Calculated properties

Task: estimate the transition-state theory on PBEsol with r2SCAN+rVV10's prefactor result for a single Cr adatom at an A step (with a square microfacet) of Cu(111) (remark: the same calculation in r2SCAN+rVV10 missed its lab check on barriers; the prefactor is assumed, and may be tenfold off).
Answer: rate per path of descending the step by exchange (25 °C) 15000 s⁻¹, rate per path of descending the step by exchange (100 °C) 570000 s⁻¹, rate per path of descending the step by exchange (250 °C) 3.8e+07 s⁻¹ and rate per path of descending the step by exchange (400 °C) 3.8e+08 s⁻¹

Q: What does transition-state theory on PBEsol with r2SCAN+rVV10's prefactor give for a single Cu adatom at an A step (with a square microfacet) of Ag(111) (remark: the same calculation in r2SCAN+rVV10 missed its lab check on barriers; the prefactor is assumed, and may be tenfold off)?
A: The rate per path of descending the step by exchange (25 °C) is 1.3e+07 s⁻¹, the rate per path of descending the step by exchange (100 °C) is 1.4e+08 s⁻¹, the rate per path of descending the step by exchange (250 °C) is 2.2e+09 s⁻¹ and the rate per path of descending the step by exchange (400 °C) is 1e+10 s⁻¹.

Task: estimate the transition-state theory on RPBE result for a single Ru adatom at a B step (with a triangular microfacet) of fcc Co(111) (remark: the same calculation in r2SCAN+rVV10 missed its lab check on barriers; the prefactor is assumed, and may be tenfold off).
Answer: rate per path of descending the step by exchange (25 °C) 2e+09 s⁻¹, rate per path of descending the step by exchange (100 °C) 8e+09 s⁻¹, rate per path of descending the step by exchange (250 °C) 3.9e+10 s⁻¹ and rate per path of descending the step by exchange (400 °C) 9.4e+10 s⁻¹

Task: estimate the transition-state theory on RPBE with PBEsol's prefactor result for Bi/Pd(111) (single adatom, B step, triangular microfacet) (remark: the same calculation in r2SCAN+rVV10 missed its lab check on barriers; the slab's magnetism may be an artefact; the prefactor is assumed, and may be tenfold off).
Answer: rate per path of descending the step by exchange (25 °C) 5.1e+09 s⁻¹, rate per path of descending the step by exchange (100 °C) 1.6e+10 s⁻¹ and rate per path of descending the step by exchange (250 °C) 5.9e+10 s⁻¹

Task: estimate the transition-state theory on RPBE with PBEsol's prefactor result for Pt/Rh(111) (single adatom, B step, triangular microfacet) (remark: the same calculation in r2SCAN+rVV10 missed its lab check on barriers; the prefactor is assumed, and may be tenfold off).
Answer: rate per path of descending the step by exchange (25 °C) 15000 s⁻¹, rate per path of descending the step by exchange (100 °C) 590000 s⁻¹, rate per path of descending the step by exchange (250 °C) 4.1e+07 s⁻¹ and rate per path of descending the step by exchange (400 °C) 4.2e+08 s⁻¹

Q: What does transition-state theory on RPBE with PBEsol's prefactor give for Ir/Pt(111) (single adatom, B step, triangular microfacet) (remark: the same calculation in r2SCAN+rVV10 missed its lab check on barriers; functionals disagree on its spin; the prefactor is assumed, and may be tenfold off)?
A: The rate per path of descending the step by exchange (25 °C) is 51000 s⁻¹, the rate per path of descending the step by exchange (100 °C) is 1.8e+06 s⁻¹, the rate per path of descending the step by exchange (250 °C) is 1e+08 s⁻¹ and the rate per path of descending the step by exchange (400 °C) is 9.7e+08 s⁻¹.

Task: estimate the transition-state theory on r2SCAN+rVV10 result for a single Ag atom adsorbed at an A-type, square-microfaceted step of Au(111) (remark: this method missed its lab check on barriers; the prefactor is assumed, and may be tenfold off).
Answer: rate per path of descending the step by exchange (25 °C) 4.1e+07 s⁻¹, rate per path of descending the step by exchange (100 °C) 3.3e+08 s⁻¹, rate per path of descending the step by exchange (250 °C) 3.5e+09 s⁻¹ and rate per path of descending the step by exchange (400 °C) 1.3e+10 s⁻¹

Q: What does transition-state theory on RPBE give for a single Sb atom adsorbed at an A-type, square-microfaceted step of Ni(111) (remark: the same calculation in r2SCAN+rVV10 missed its lab check on barriers; the prefactor is assumed, and may be tenfold off)?
A: The rate per path of descending the step by exchange (25 °C) is 3.4e+06 s⁻¹, the rate per path of descending the step by exchange (100 °C) is 4.6e+07 s⁻¹, the rate per path of descending the step by exchange (250 °C) is 9.3e+08 s⁻¹ and the rate per path of descending the step by exchange (400 °C) is 4.9e+09 s⁻¹.